DFT results

1. Ag2Al8Cu3 in No. 65, In substituting for Ag (In_Ag), 1 in 4: vdW-DF-C09 density of states within about 0.4 eV of the Fermi level 0.290 states/eV per atom
2. Ba2AuO2Br in R-3m, (11-20) surface, 4.3 Å film: r²SCAN+D4 surface energy 0.53 J/m2
3. Sc2IrPtIn4 in Amm2: vdW-DF-cx density of states within about 0.4 eV of the Fermi level 0.462 states/eV per atom
4. GaS in C2/m: r²SCAN+D3(BJ) bulk modulus 40 GPa [expt.: GaS (P63/mmc): bulk modulus 37 GPa]
5. Al2As6Ga3In in No. 5: HISS+SOC theoretical smallest direct gap 1.861 eV
6. Cu2MgSe3SiTe in No. 8, (010) facet, 8.2 Å film: PBEsol+U ionization potential 5.68 eV
7. As4GePbZn2 in No. 5: hybrid DFT (HSE06) theoretical band gap 0.42 eV
8. C3Ti5V2 in No. 166, B substituting for C (B_C) (site 1 of 2), 1 in 12: hybrid DFT (HSE06) (remark: doubtful: the cells may differ in a second way, such as a distortion that only some of them made, so their differences needn't come from the stated change) density of states within about 0.4 eV of the Fermi level 0.514 states/eV per atom
9. NbS7SeW3 in No. 156, neutral S on the W site (S_W) (site 2 of 3), 36-atom cell: r²SCAN+D3(BJ) density of states within about 0.4 eV of the Fermi level 0.248 states/eV per atom
10. LaNiSiSn in No. 63, (001) facet, 8.6 Å film: DFT-PBEsol work function 3.93 eV
11. V2TiO5 in Cmcm, (001) surface, 9.7 Å film: HISS theoretical band gap 3.13 eV
12. Ni2Ti3 in No. 123, (110) facet, 8.4 Å film: HSEsol density of states within about 0.2 eV of the Fermi level 0.483 states/eV per atom
13. AlGaHf in No. 129, (100) facet, 7.7 Å film: r²SCAN+SOC work function 4.23 eV
14. Mg2SeTe in R3m, (11-20) surface, 6.6 Å film: DFT (r2SCAN) surface energy 0.44 J/m2
15. Au2BaCaSb2 in No. 12: hybrid DFT (HSE06) theoretical band gap 0.00 eV
16. N3ScY2 in No. 71, (010) facet, 7.1 Å film: DFT-PBEsol surface energy 1.16 J/m2